Calculated properties

[DFT (PBEsol)] α-germanium, substitutional B (BGe), net charge -1 e (remark: from a small supercell, whose images affect the defect strongly): distance from B to Ge (the 4 nearest Ge) = 2.16 Å